WC-type NbN (space group P$\bar{6}$m2) / MACE-MPA-0 (machine-learned potential) / total energy with respect to the P63/mmc structure (form 1): -89.58 meV atom⁻¹